Computed values

At the r²SCAN level, cubic AgMg3Se4 (No. 221) shows a volume of 20.5 Å³/atom.

According to r²SCAN, orthorhombic La2Pt9In (No. 65) has a unscreened plasma energy of free electrons of 3.55 eV, a least unscreened plasma energy over polarisations of 3.18 eV, a lowest plasmon of 20.82 eV, a plasmonic quality −ε1/ε2 at 633 nm of 0.16, a sunlight absorbed by an opaque piece of 37 % and a daylight through a 10 nm film of 19 %.

According to r²SCAN+U, tetragonal perovskite PbVO3 has a gap slope with pressure of -39.5 meV/GPa, a calculated gap slope with log volume of 1.83 eV, a calculated least direct gap slope with log volume of 2.68 eV, a log moment slope with log volume of 0.33 and a hydrostatic bulk modulus of 46.4 GPa.

At the r²SCAN level, In3AlF6 (Fm-3m) shows a volume of 16.9 Å³/atom.

According to r²SCAN, orthorhombic Li5MnH8 (No. 65) has a nearest neighbours (Mn–H) of 1.64 Å and a nearest neighbours (Li–H) of 1.95 Å.

At the r²SCAN level, KLaP2S6 (P21/c) shows a nearest neighbours (P–S) of 2.00 Å, a nearest neighbours (La–S) of 3.02 Å and a nearest neighbours (K–S) of 3.25 Å.

At the r²SCAN level, orthorhombic LaCu5Si3 (No. 63) shows a resistivity times mean free path along worst axis of 27.3 ×10⁻¹⁶ Ω m².

At the r²SCAN level, Sr3Pt3Al (Cmcm) shows a volume of 24.8 Å³/atom.

At the r²SCAN level, rhombohedral Ca2Mg2Zn15 (No. 166) shows a field gradient Vzz (Ca) of 0.33 ×10²¹ V/m², a field gradient's asymmetry (Ca) of 0.00, a quadrupole coupling size (Ca) of 0.324 MHz, a highest NQR line (Ca) of 0.069 MHz, a field gradient Vzz (Mg) of 0.65 ×10²¹ V/m² and a field gradient's asymmetry (Mg) of 0.00.

According to r²SCAN, Mn5Si3-type Zr5Si3 (P63/mcm) has an elastic constant (C11) of 269 GPa, an elastic constant (C12) of 93.2 GPa, an elastic constant (C13) of 58.2 GPa, an elastic constant (C33) of 246 GPa and an elastic constant (C44) of 82.3 GPa.

At the r²SCAN level, Sr3ScIrO6 (R-3c) shows a quadrupole coupling size (Sc) of 30.0 MHz, a highest NQR line (Sc) of 6.43 MHz, a field gradient Vzz (O) of 7.64 ×10²¹ V/m², a field gradient's asymmetry (O) of 0.13, a quadrupole coupling size (O) of 4.73 MHz and a highest NQR line (O) of 1.41 MHz.

According to r²SCAN, cubic CaLaMgIn (No. 216) has a states at the Fermi level of 0.41 per eV per atom.